Q: What does PBE give for AuPS4 (I-4, no. 82)?
A: The bulk modulus B is 23 GPa.

Q: What does MACE-MPA-0 (machine-learned potential) give for EuCaMn4P4 (P2/m)?
A: The bulk modulus B is 71 GPa.

Task: estimate the PET-OMat-S (machine-learned potential) result for HfMoO8Zr2 (Pmm2, no. 25).
Answer: bulk modulus B 172 GPa

Task: estimate the PET-OMat-S (machine-learned potential) result for rock-salt cadmium(II) telluride.
Answer: bulk modulus B 42 GPa
Experiment gives it a bulk modulus of 68.7 GPa (6-coordinate, high-pressure phase).

Task: estimate the rigid-ion Morse (force field) result for zinc metasilicate (R3c, no. 161).
Answer: bulk modulus B 190 GPa
As measured, ZnSiO3 (high-pressure P21/c clinopyroxene) has a bulk modulus of 68 GPa (high-pressure phase, K0 referred to zero pressure).

Task: estimate the PET-MAD-S 1.6 (machine-learned potential) result for C2NbTi (P4/mmm, no. 123).
Answer: bulk modulus B 246 GPa

Task: estimate the PBE result for In2AlP3 (I-4m2).
Answer: bulk modulus B 67 GPa

Task: estimate the PET-OMAD-S (machine-learned potential) result for N5Nb3Ru2 (R-3m, no. 166).
Answer: bulk modulus B 278 GPa